Computed values

At the r2SCAN meta-GGA level, CoTa2 (space group I4/mcm, #140) (+2% biaxial strain in the (110) plane, other dimensions held) shows a lowest optical phonon at the zone centre (negative if imaginary) of 79.65 cm⁻¹.

According to DFT (PBEsol), Cu3Au-type Ni3Mn (+1% uniaxial strain along [001]) has a lowest optical phonon at the zone centre (negative if imaginary) of 218.6 cm⁻¹.

At the HSE06+D3(BJ) level, tellurobismuthite (Bi2Te3) (+1.5% uniaxial strain along [11-20]) shows a lowest optical phonon at the zone centre (negative if imaginary) of 43.96 cm⁻¹.

According to GFN1-xTB (tight binding), ordered Sn0.1Ge0.3Si0.6 (space group I-4m2, #119) has a lowest optical phonon at the zone centre (negative if imaginary) of 42.34 cm⁻¹.

At the r2SCAN meta-GGA level, TiHfN2O (space group I4mm, #107) (-0.8% biaxial strain in the (110) plane) shows a lowest optical phonon at the zone centre (negative if imaginary) of 172.7 cm⁻¹, a mean electronic relative permittivity of 6.361 and a long-wavelength refractive index (mean over directions) of 2.522.

At the BLYP level, CuRuP (space group F-43m, #216) (on the lattice of RuPdP) shows a lowest optical phonon at the zone centre (negative if imaginary) of 163.5 cm⁻¹.

According to SevenNet-0+D3(BJ) (machine-learned potential), La2ScInO6 (space group R-3) has a lowest optical phonon at the zone centre (negative if imaginary) of -77.80 cm⁻¹.

According to vdW-DF2, PtAg3 (space group Pm-3m) (+1% uniaxial strain along [001]) has a lowest optical phonon at the zone centre (negative if imaginary) of 84.22 cm⁻¹.

At the DFT (PBEsol) level, MgIn2SnO6 (space group R3) shows a lowest optical phonon at the zone centre (negative if imaginary) of 133.3 cm⁻¹, a mean electronic relative permittivity of 4.513, a long-wavelength refractive index (mean over directions) of 2.124 and a birefringence (extraordinary less ordinary index) of -0.054.

According to DFT (PBEsol), Zn4SSe2Te (space group I-42m, #121) (-3% uniaxial strain along [001]) has a lowest optical phonon at the zone centre (negative if imaginary) of 65.98 cm⁻¹.

At the HSEsol level, RhRuZrMg (space group F-43m, #216) shows a lowest optical phonon at the zone centre (negative if imaginary) of 186.3 cm⁻¹.

According to PET-OMat-S (machine-learned potential), Co2CuAgO4 (space group P-6m2, #187) has a lowest optical phonon at the zone centre (negative if imaginary) of 45.04 cm⁻¹.

At the r2SCAN meta-GGA level, CsRb2BiF6 (space group R3) (+1% biaxial strain in the (0001) plane) shows a lowest optical phonon at the zone centre (negative if imaginary) of 62.29 cm⁻¹, a mean electronic relative permittivity of 2.175, a long-wavelength refractive index (mean over directions) of 1.475 and a birefringence (extraordinary less ordinary index) of -0.017.

At the DFT (PBEsol) level, NiRh2YB (space group P4/mmm, #123) shows a lowest optical phonon at the zone centre (negative if imaginary) of 98.07 cm⁻¹.

At the HSE06 hybrid DFT level, CuGdO2 (space group P6_3/mmc, #194) (at 4.5 GPa) shows a lowest optical phonon at the zone centre (negative if imaginary) of 25.03 cm⁻¹.

According to r2SCAN meta-GGA, GaRh2CaSi (space group I4mm, #107) (at 15 GPa) has a lowest optical phonon at the zone centre (negative if imaginary) of 172.0 cm⁻¹.

According to MACE-MPA-0 (machine-learned potential), TaAlPb2O6 (space group R-3, #148) has a lowest optical phonon at the zone centre (negative if imaginary) of 20.26 cm⁻¹.

According to DFT (PBEsol), La2Pt4ZnAg3 (space group C222) (+1% biaxial strain in the (100) plane) has a lowest optical phonon at the zone centre (negative if imaginary) of 36.67 cm⁻¹.

At the MACE-MPA-0+D3(BJ) (machine-learned potential) level, Hf2Mg2GeO8 (space group C2, #5) shows a lowest optical phonon at the zone centre (negative if imaginary) of 95.10 cm⁻¹.

At the r2SCAN meta-GGA level, SnThK2S4 (space group P2/m, #10) (on the lattice of Tl2ThSnS4) shows a lowest optical phonon at the zone centre (negative if imaginary) of 28.37 cm⁻¹, a mean electronic relative permittivity of 5.402 and a long-wavelength refractive index (mean over directions) of 2.324.

According to r2SCAN meta-GGA, ordered SnS0.25Se0.75 (space group R-3m, #166) (-2.4% uniaxial strain along [1-100]) has a lowest optical phonon at the zone centre (negative if imaginary) of -59.53 cm⁻¹.

According to rVV10, GeZr2S3Se3 (space group P3m1, #156) (+1.5% biaxial strain in the (10-10) plane, other dimensions held) has a lowest optical phonon at the zone centre (negative if imaginary) of 18.14 cm⁻¹.

At the r2SCAN meta-GGA level, GaSc2YN4 (space group Cmmm, #65) (-2.4% biaxial strain in the (001) plane) shows a lowest optical phonon at the zone centre (negative if imaginary) of 121.9 cm⁻¹.

According to r2SCAN meta-GGA, YLaCN2O2 (space group P3m1, #156) (at 5 GPa) has a lowest optical phonon at the zone centre (negative if imaginary) of 102.8 cm⁻¹.

According to PET-OMAD-S (machine-learned potential), InHCl (space group I4/mmm, #139) (at 2 GPa) has a lowest optical phonon at the zone centre (negative if imaginary) of 35.90 cm⁻¹.

According to rVV10, CdPb2I6 (space group P-31m, #162) (-2.25% biaxial strain in the (0001) plane) has a lowest optical phonon at the zone centre (negative if imaginary) of 18.93 cm⁻¹.

According to MACE-MPA-0 (machine-learned potential), AgPdO2 (space group Pmmm, #47) (+2% biaxial strain in the (001) plane) has a lowest optical phonon at the zone centre (negative if imaginary) of 99.11 cm⁻¹.

According to HSE06+D3, ordered In1.5Al0.5S3 (space group Cm, #8) (at 4 GPa) has a lowest optical phonon at the zone centre (negative if imaginary) of -41.42 cm⁻¹.

At the r2SCAN meta-GGA level, SnZnSc2O6 (space group R3, #146) (+1% uniaxial strain along [0001]) shows a lowest optical phonon at the zone centre (negative if imaginary) of 107.3 cm⁻¹, a mean electronic relative permittivity of 4.290, a long-wavelength refractive index (mean over directions) of 2.071 and a birefringence (extraordinary less ordinary index) of -0.042.

According to HSE06 hybrid DFT, PdNb2Si2 (space group Immm, #71) has a lowest optical phonon at the zone centre (negative if imaginary) of 103.8 cm⁻¹.

At the BLYP+D3 level, Cs2Rb2OBr2 (space group I4/mmm, #139) shows a lowest optical phonon at the zone centre (negative if imaginary) of 31.93 cm⁻¹.

At the HSE06 hybrid DFT level, PbCu2O3 (space group Cmmm) shows a lowest optical phonon at the zone centre (negative if imaginary) of -132.4 cm⁻¹.